DFT results

| crystal | space group | case | theory | remark | result |
|---|---|---|---|---|---|
| interstitial Ag atom in porous organosilicate glass (SiCOH) with two methyls per three Si atoms | - | charge +1, mean over cells' lowest sites | r²SCAN | this method missed its lab check; the glass is a bond-switching model | distance from Ag to its nearest atom 2.25 Å |
| Si | Fd-3m | interstitial Ag at the 90° Shockley partial, Burgers vector 1/6⟨112⟩, line along ⟨110⟩, glide plane (111), core structure: glide set, with the double-period reconstruction, one defect per 15.4 Å of line | r²SCAN | - | distance from Ag to its nearest atom (in the bulk, charge +1) 2.50 Å; Löwdin charge of Ag (in the bulk, charge +1) 0.88 e |
| Ge | Fd-3m | Ag on Ge's site at the Lomer edge dislocation, Burgers vector 1/2⟨110⟩, line along ⟨110⟩, glide plane (001), core structure: 5/7 ring, one defect per 16.1 Å of line | r²SCAN | the crystal between the cell's cores is strongly sheared | distance from Ag to its nearest atom (in the bulk, charge +1) 2.48 Å; Löwdin charge of Ag (in the bulk, charge +1) 0.72 e |